At the HSE06 level, the (110) facet of K3In2Br5 (No. 139) (13.0 Å thick) shows a surface energy of 0.07 J/m².
According to WC, the (0001) surface of Mg3Bi2 (R-3c) (17.2 Å film) has a valence band maximum below the vacuum level of 5.05 eV.
At the r2SCAN level, Pb substituting for In in Mg6InSn (P4/mmm) (1 in 8) shows a substitutional energy of 0.16 eV.
According to r²SCAN+rVV10, YNi2In (No. 194) has a cell volume per atom of 17.4 Å³ per atom.